First-principles data

We ran LAK on r2SCAN geometries on an O atom (bonded to 1 In, 1 Ga and 1 Zn; 2.76 Å from the defect) at an O vacancy holding two H (charge 0; as two H on metals; the missing O was bonded to 1 Ga and 2 Zn; nearest metals Zn at 1.7 Å, Ga at 2.2 Å, Zn at 2.6 Å, Zn at 3.3 Å and Ga at 3.7 Å) in a-InGaZnO4 (low density, 5.53 g/cc) (remark: such values missed their lab check; a learned potential made the glass; includes a lasting rearrangement of the glass) and found that its C_Q (e²qQ/h) of ¹⁷O is 4.98 MHz.